Calculations on Mg4ReRu3B16 (Pm) with r2SCAN+rVV10 yield a formation energy per atom of -0.2 eV atom⁻¹.
Calculations on MoRuGa2Si2 (F222, no. 22) with r²SCAN yield a D_calc of 7.88 g cm⁻³, an energy above the lowest-energy combination of other phases of 101 meV per atom and a cohesive energy of the solid of 4.85 eV atom⁻¹.
With r2SCAN+rVV10, we obtain for TiNiSb (P63mc, no. 186) a bulk elastic modulus of 135 GPa.
Calculations on CsPrMgCd2S5 (P3m1) with HSE (remark: 4f levels left out) yield a theoretical minimum direct band gap of 3.01 eV and a theoretical energy gap including spin-orbit interaction of 2.97 eV.
With r²SCAN, we obtain for Ti5O8 (Cm, no. 8) an atomic volume of 11 Å^3/atom.
With r²SCAN, we obtain for Ga2AlN3 (Cmc21, no. 36) a rigidity modulus of 120 GPa and a Young's modulus E of 300 GPa.
With Boltzmann equation in r2SCAN, we obtain for CuAu-ordered GaAlN2 (temperature: 300, grain: 20) an average lattice thermal conductivity at 300 K from the Boltzmann transport equation with r2SCAN of 145.14 W/m-K, a κ_lat along the lowest-conductivity axis (T = 300 K, BTE, r²SCAN) of 118.52 W/m-K, a lattice thermal conductivity anisotropy ratio κ_max/κ_min at 300 K (BTE, r2SCAN) of 1.34, an average phonon linewidth-to-frequency ratio at 300 K from the Boltzmann transport equation with r2SCAN of 0.33 %, a fraction of the phonon thermal conductivity carried by interband tunneling at 300 K (r2SCAN BTE) of 0.04 % and an average lattice thermal conductivity at 300 K for a grain size of 20 nm (r2SCAN) of 18.2 W/m-K.
Calculations on Cu2MoO4 (R-3) with r2SCAN+U yield a bulk elastic modulus of 44 GPa.
Calculations on disilicon carbide (P42/ncm, no. 138) (temperature: 900, bands: hse06, carriers: holes, doping: 19) with strained cells' stresses (r2SCAN) yield a longitudinal modulus used as AMSET input of 293 GPa.
With r2SCAN+rVV10, we obtain for AgBi2I7 (P-1, no. 2) a D_calc of 5.80 g cm⁻³ and a cohesive energy of the solid of 2.27 eV atom⁻¹.
Calculations on Na2MgMnF6 (P21/c, no. 14) with r2SCAN+U, with HSE06's ε∞ yield a maximum zone-center phonon frequency with LO-TO splitting of 558 cm^-1 and a Pekar factor 1/ε_∞ − 1/ε_0 of 0.395.
Calculations on stannite Cu2HgGeS4 (I-42m) with strained cells' levels (r2SCAN, without spin-orbit coupling) yield a CBM deformation potential E_def of 5.6 eV.
Calculations on Zn3Te2S (Cc, no. 9) with r2SCANh yield a theoretical band gap of 2.4 eV.
With r2SCAN+U, we obtain for Sr7Mn4O13 (P21/c) a D_calc of 5.11 g cm⁻³ and an energy above the lowest-energy combination of other phases of 25 meV per atom.
Calculations on PbNd3Sn3TaO14 (P21, no. 4) with Boltzmann equation in r2SCAN yield a fraction of the phonon thermal conductivity carried by interband tunneling at 300 K (r2SCAN BTE) of 46.00 %, a lattice thermal conductivity anisotropy ratio κ_max/κ_min at 300 K (BTE, r2SCAN) of 1.39, a κ_lat along the lowest-conductivity axis (T = 300 K, BTE, r²SCAN) of 1.11 W/m-K, a r2SCAN average phonon linewidth-to-frequency ratio at 300 K of 3.7 % and an average κ_L (r2SCAN, 300 K) of 1.35 W/m-K.
With Boltzmann equation in PET-MAD, on a structure that the potential relaxed and DFT didn't, we obtain for RbCdSb (Pbca, no. 61) (temperature: 300) an orientationally averaged κ_ph at T = 300 K from the BTE with MLIP force constants of 0.60 W/m-K, a largest principal value of the lattice thermal conductivity tensor at 300 K (machine learning interatomic potential, phonon BTE) of 0.83 W/m-K, a lattice thermal conductivity along the least conductive direction at 300 K (BTE, machine-learned potential) of 0.35 W/m-K, a max-to-min anisotropy ratio of the phonon thermal conductivity at 300 K from BTE calculations with a machine-learned force field of 2.35, an average lattice thermal conductivity without isotope scattering at 300 K from the Boltzmann transport equation with a machine-learned interatomic potential of 0.61 W/m-K and a mean relative phonon linewidth at 300 K (BTE, machine-learning potential) of 3.10 %.